Within r2SCAN, an ordered alloy with molybdenum at a site fraction x = 1/16 on the ruthenium sublattice of Ru in P6_3/mmc (charge-neutral Ru15Mo cell with P-6m2 symmetry, under [0001] uniaxial tensile stress, remaining stresses zero) is found to have a strain energy at 11% tensile strain of 236.4 meV atom⁻¹, a strain energy at 11.4% tensile strain of 249.7 meV atom⁻¹, a strain energy at 11.8% tensile strain of 263.4 meV atom⁻¹ and a strain energy at 12.5% tensile strain of 289.2 meV atom⁻¹.
Within rev-vdW-DF2//r²SCAN+rVV10, Pd(111) slab, initially bare, with Cl surface coverage of 5.1 atoms per square nanometre (0.79 nm² surface cell) (remark: its electronic state is in doubt; r2SCAN+rVV10 missed its lab check on level shifts; r2SCAN+rVV10's magnetism here may be an artefact) is found to have an E_vac − EF of 5.77 eV and a change in surface work function compared with the surface before modification of 0.27 eV.
the homogeneous gas reaction in which BCl(CH3)2 and Al(CH3)3 swap ligands to yield B(CH3)3 and Al(CH3)2Cl was studied in transition-state theory with Eckart tunneling on ωB97M-V//ωB97X-D3(BJ) (remark: not checked against measurements; overstated, as the saddle lies below the reactants), where its base-10 logarithm of the high-pressure-limit probability of reaction per collision at 100 °C equals -3.8, its base-10 logarithm of the high-pressure-limit probability of reaction per collision at 200 °C equals -4.2, its base-10 logarithm of the high-pressure-limit probability of reaction per collision at 300 °C equals -4.5 and its base-10 logarithm of the high-pressure-limit probability of reaction per collision at 400 °C equals -4.6.
The reaction O-Sb(NMe2)2* + H → O-Sb(NMe2)* + HNMe2 (ligand's removal by a hydrogen atom; following O-H* + Sb(NMe2)3 → O-Sb(NMe2)2* + HNMe2; the grafted Sb is bonded to one O of the surface) on OH-terminated α-cristobalite SiO2(101), 4.9 single SiOH/nm² (1.63 nm² surface cell) was studied in r²SCAN+rVV10, where its ΔZPE of reaction (separated reactants → separated products) equals 0.28 eV.
Within LAK on r²SCAN geometries, heavily doped ZnTe (F-43m) with 3.12% substitution of Te by I ([I] = 5.6×10²⁰ cm⁻³) (periodically arranged neutral impurities, cell dimensions from r2SCAN+rVV10 for the undoped crystal, no spin-orbit interaction) (remark: the same calculation in HSE06 missed its lab check) is found to have a theoretical carrier-induced bandgap shift at matched electron density (undoped host, uniform neutralising background) of -0.006 eV.
Fe6 cluster on freestanding monolayer MoS2 with one in 16 top S atoms missing (most stable configuration found, no reaction with the surface) was studied in r²SCAN+rVV10 (remark: this method missed its lab check; each separated part has a vacancy of its own), where its −E_form per atom of the adsorbed cluster, relative to isolated adatoms (positive = stable) equals -0.37 eV and its E_detach (one atom to an isolated adatom) equals -0.62 eV.
the reaction CH3CH2CH3* → CH3CH2CH2* + H* on Si/Ti-terminated Ti5Si3(0001) was studied in harmonic transition-state theory on RPBE//rev-vdW-DF2 (remark: the program warned about an electronic state), where its base-10 logarithm of the per-site reverse rate constant in s⁻¹ at 300 °C and unit coverages equals -5.3 and its base-10 logarithm of the reactive sticking coefficient at 300 °C equals -11.4.
Within LAK ΔSCF on r²SCAN geometries, an In atom (with a share of the trapped electrons; neighbours O at 2.18, 2.25, 2.25, 2.37 and 2.42 Å; nearest metal Ga at 2.65 Å; 5.7 Å from the defect) at interstitial H (charge -1; as a hydroxyl; nearest metals Ga at 2.3 Å, Ga at 2.4 Å, In at 2.7 Å, In at 2.8 Å and In at 3.0 Å) in amorphous In-Ga-Zn-O (In:Ga:Zn = 2:3:1) (remark: not checked against measurements; a learned potential made the glass; metals trap two of the electrons, and in HSE06 such forms are almost never as stable as charge +1; includes a lasting rearrangement of the glass; without the cell's charged background, about 0.2 eV higher per unit of positive charge) is found to have a core-electron binding energy shift ΔCEBE of In 3d from the In mean in the defect-free film of -0.02 eV.
interstitial H near the interface of amorphous Al2O3 on amorphous SiO2 (4.7 Å into the amorphous SiO2 from interface 1, bonded to 1 O at charge +1, bonded to 1 Si at charge -1) was studied in TASK (remark: one site in one model; a metastable level in HSE06; includes a wider rearrangement of the stack; the H stays a proton, with its electrons on the stack's own atoms; not converged with the cell's size; the same calculation in HSE06 missed its lab check), where its ε(+1/0) − E_VBM, a-Al2O3 equals 3.95 eV.
A C atom (in C7H9Ru; bonded to 2 H and 2 C) of the adsorbed product of the step Ru(EtCp)2 → Ru(EtCp)* + EtCp* on bare Ir(111) (coverage 0.98 per nm²) was studied in PBEsol ΔSCF on r²SCAN+rVV10 geometries (remark: its lab check passed, but had no case like this; the product may have lower forms), where its binding energy of the C 1s photoemission line (zero at the Fermi level, calibrated using one measured line) equals 284.79 eV.
Within ωB97M-V/SMD//B3LYP-D4 with no outer waters, Y(C2O4)2(H2O)4⁻ (aq) (dodecahedral, singlet, ligand bound by 4 carboxyl O; ligand, in any protonation state: oxalate) is found to have a min. WBI, Y–O(ligand carboxyl) of 0.36, a greatest Wiberg BO of any Y–O(carboxy) bond of 0.39, a minimum yttrium–water Wiberg bond index of 0.27 and a maximum yttrium–water bond order (Wiberg) of 0.29.
A neutral Be atom on Ga's site in clean GaAs(111)A-(2×2) surface (1.66 nm² surface cell) was studied in r²SCAN+rVV10 (remark: this method missed its lab check; a carrier lies partly on the slab's underside), where its segregation energy E(top atomic layer) − E(atomic layer 5) equals 0.12 eV and its segregation energy E_seg in the third atomic layer relative to the fifth (negative if favourable) equals -0.02 eV.